DFT results

## Cu6GeMoS8 (F-43m)
r2SCAN results
formation energy: -0.45 eV/atom